Computed values

triclinic SnGe₂SiTe₅S₃ (space group P1)
functional: r2SCAN meta-GGA
volume: 32.4 A^3/atom

hexagonal Ti₅Sn₃ (space group P6₃/mcm), Sn-site Au (Au_Sn), 1 in 12
functional: HSE06 hybrid DFT
substitution energy: 0.48 eV

Pt3NiO8 (space group R-3m)
functional: vdW-DF2
remark: doubtful
average electron effective mass: 2.34 mₑ

TiVMoCo (space group P4mm), (110) surface, 10.6 Å film
functional: optB86b-vdW
remark: doubtful: it includes the strain energy of another functional's geometry
surface energy γ: 2.60 J/m^2

ZrPtPdIn (space group F-43m), (110) surface, 9.3 Å film
functional: r2SCAN meta-GGA
WF: 4.05 eV

Sc3ZnN (space group Imma), neutral Zn-on-N antisite, 30-atom cell
functional: DFT (PBEsol)
remark: doubtful: the moment doesn't fit the electron count, so bands are partly filled on this k-mesh
total spin magnetic moment of the cell: 0.735 μ_B
largest atomic spin magnetic moment: 0.057 μ_B

monoclinic Al₆N₂P₃As (space group Cm), neutral interstitial Li (Liᵢ), 36-atom cell
functional: r²SCAN+D4
computed widest band gap in the vicinity of the Fermi level: 0.946 eV
computed gap between the highest occupied and lowest unoccupied levels: 0.000 eV

rhombohedral B₂PSb (space group R3m)
functional: HSE06 hybrid DFT
computed min. direct gap: 1.747 eV

orthorhombic Zn₆S₅Se (space group C222), neutral native Se interstitial (Seᵢ), 24-atom cell
functional: HSE06 hybrid DFT
computed widest band gap in the vicinity of the Fermi level: 2.518 eV
computed gap between the highest occupied and lowest unoccupied levels: 2.518 eV

tetragonal Na₂BaSiSe₄ (space group I-42m)
functional: r²SCAN+SOC
remark: doubtful: it includes the strain energy of another functional's geometry
E_f: -1.38 eV per atom

ScTaO4 (space group P2/m), sheet, 3 layers
functional: DFT (PBEsol)
ionization potential (IP): 8.15 eV

half-Heusler LuPtSb (space group F-43m), (110) slab, 11.4 Å film
functional: HISS
remark: doubtful: it includes the strain energy of another functional's geometry
surface energy γ: 1.37 J/m^2

tetragonal HfW₄O₁₂ (space group I4/mmm), W-site Mo (Mo_W), 1 in 16
functional: HSE06 hybrid DFT
near-Fermi-level density of states (DOS, window half-width ≈ 0.4 eV): 0.220 states/eV per atom

orthorhombic HfZrTiIn (space group Pmmm)
functional: r2SCAN meta-GGA
volumetric mass density: 8.718 g/cm3
mean NN distance: 3.073 Å
Ti–neighbour distance averaged over the 12 closest atoms: 3.077 Å
Zr–neighbour distance averaged over the 12 closest atoms: 3.077 Å

hexagonal Sc₂RuAl₃ (space group P6₃/mmc), (10-10) slab, 13.7 Å film
functional: HSE06 hybrid DFT
computed E_gap: 0.00 eV

hexagonal Sc₂Fe₃Cu (space group P6₃/mmc)
functional: r2SCAN meta-GGA
magnetic moment: 0.94 Bohr magnetons per atom

monoclinic Sc₂GaAlN₄ (space group P2/m), Al-site Zn (Zn_Al), 1 in 4
functional: HSE06 hybrid DFT
computed widest band gap in the vicinity of the Fermi level: 2.412 eV
computed gap between the highest occupied and lowest unoccupied levels: 0.000 eV

rhombohedral La₂BiS (space group R-3m)
functional: DFT (PBEsol)
computed E_gap: 0.00 eV

In4AlPAs4 (space group I-4m2), Ge substituting for As (next to 2 Al and 2 In), 1 in 12
functional: PET-OMAD-S (machine-learned potential)
substitution energy: 1.21 eV

tetragonal Sc₄SiSe₃ (space group I4/mmm), neutral Se vacancy (V_Se) (site 2 of 2), 32-atom cell, from the pure elements
functional: r2SCAN meta-GGA
formation energy: 4.40 eV

infinite-layer SrCuO₂, Cu-site Al (Al_Cu), 8.33% Al
functional: mBEEF
near-Fermi-level density of states (DOS, window half-width ≈ 0.4 eV): 0.163 states/eV per atom

trigonal Na₂SrO₂ (space group P-3m1), neutral Sr vacancy (V_Sr), 45-atom cell
functional: DFT (PBEsol)
total spin magnetic moment of the cell: 2 μ_B
largest atomic spin magnetic moment: 0.191 μ_B

trigonal SrMgZnF₆ (space group P312)
functional: r2SCAN meta-GGA
average electron effective mass: 0.55 mₑ

monoclinic Hg₃Zn₃SeTe₅ (space group Pm), neutral Hg-on-Zn antisite (Hg_Zn) (site 2 of 3), 24-atom cell
functional: HSE06 hybrid DFT
computed widest band gap in the vicinity of the Fermi level: 0.577 eV
computed gap between the highest occupied and lowest unoccupied levels: 0.577 eV

monoclinic ZnCu₃Sn₃SiP₈ (space group C2)
functional: DFT (PBEsol)
volume: 20.2 A^3/atom

monoclinic RhSb₂ (space group P2₁/c)
functional: r2SCAN meta-GGA
shortest interatomic distance: 2.603 Å

orthorhombic Ir₂Ni₅Ga (space group Fmmm), (110) slab, 10.4 Å film
functional: HSE12s
WF: 4.96 eV

tetragonal YScCu (space group P4/nmm), neutral Cu-on-Sc antisite (Cu_Sc), 24-atom cell, from the pure elements
functional: DFT (PBEsol)
formation energy: 0.57 eV

orthorhombic KInS (space group Cmcm), (001) slab, 9.0 Å film
functional: TM
ionization potential (IP): 3.81 eV

cubic V₄CuTe₈ (space group F-43m)
functional: PET-OMat-S (machine-learned potential)
bulk modulus B0: 44 GPa

Cu2ZnSiSe4 (space group Pmn21), Sb substituting for Cu, 1 in 8
functional: r2SCAN meta-GGA
substitution energy: 2.74 eV

tetragonal HfPt₇ (space group I4/mmm), (100) slab, 3.9 Å film
functional: r²SCAN+SOC
remark: doubtful: it includes the strain energy of another functional's geometry
surface energy γ: 2.20 J/m^2